DFT results

DFT-HSE06 gives monoclinic Hf2Se6Ti [C2/m, monoclinic] a calculated band gap of the monolayer of 0.79 eV. DFT-HSE06 predicts that C12H18Cu4I4N4 [P-1] has a calculated band gap of the monolayer of 2.50 eV. r2SCAN+rVV10 predicts that monoclinic IrSbSe4 [C2/m, monoclinic] has a calculated band gap of the monolayer of 0.97 eV, a calculated minimum direct band gap of the monolayer of 1.16 eV and a calculated energy gap of an isolated layer including spin–orbit effects of 1.01 eV. DFT-HSE06 gives orthorhombic AtSSc [Pmmn, orthorhombic] a calculated band gap of the monolayer of 2.38 eV. DFT-HSE06 gives rhombohedral BiSiTe3 [R-3, rhombohedral] a calculated band gap of the monolayer of 1.97 eV. DFT-HSE06 predicts that triclinic Bi10Ca2O17 [P1, triclinic] has a calculated band gap of the monolayer of 3.90 eV. r2SCAN+rVV10 predicts that NaCu2HfCl8 [P-1] has a calculated band gap of the monolayer of 0.43 eV and a calculated energy gap of an isolated layer including spin–orbit effects of 0.42 eV. DFT-HSE06 predicts that rhombohedral ClLaPt [R-3m, rhombohedral] has a calculated band gap of the monolayer of 1.49 eV.